DFT results

tetragonal ZrTcO4 (space group I-4m2, no. 119); a test of r²SCAN's magnetic order (no splitting calculated) (remark: not an altermagnet); mean altermagnetic splitting in HSE06: 0.000 eV